crystal & case & method & remark & result \\
\hline
amorphous Ga-Zn oxide (Ga:Zn = 1:2) & Zn atom (bonded to 4 O; 3.71 Å from the defect) at an O vacancy holding one H (charge +1; as H on metal; the missing O was bonded to 2 Ga and 2 Zn; nearest metals Ga at 1.7 Å, Zn at 2.5 Å, Zn at 2.7 Å, Zn at 3.4 Å and Ga at 3.6 Å) & r2SCAN & such values missed their lab check; a learned potential made the glass; includes a lasting rearrangement of the glass & zinc-67 quadrupolar coupling C_Q 18.8 MHz; asymmetry parameter η of the electric field gradient tensor 0.87 \\
gaseous FeF2(CO)3 & name: tricarbonyldifluoroiron & ωB97X-D3(BJ) & - & Fe Hirshfeld charge 0.31 e; Hirshfeld (stockholder) charge of each F atom -0.37 e; algebraically smallest Hirshfeld charge of an individual carbon monoxide ligand 0.14 e; highest net charge on an individual carbonyl ligand from Hirshfeld population analysis 0.15 e; Hirshfeld spin population on the Fe atom 3.61; Hirshfeld ρ_s per F atom 0.15 \\
aqueous cleavage of the Si-O bond of Si(CH2Cl)(OH)2-OSiH3 (a cluster model of a low-k film or a silane's monolayer) by HF with H3O⁺ & with 3 extra water molecules treated explicitly, 1 mol L⁻¹ preassembled etchant, via an associative pathway & ωB97M-V/SMD//B3LYP-D4 & this method missed its lab check; the vibrations don't confirm a saddle & electronic energy of the fourth transition structure (breaking of the Si–O bond) measured from the reactants at infinite separation -29.7 kJ mol⁻¹ \\
reaction 11/2 AlH3(N(CH3)3)(g) + TaF5(g) → Al3Ta(s) + 5/2 AlHF2(g) + 11/2 N(CH3)3(g) + 7 H2(g) & - & CCSD(T) with measured sublimation enthalpies and rev-vdW-DF2's formation energy of the solid & - & ΔH_rxn(298 K) -1.29 eV \\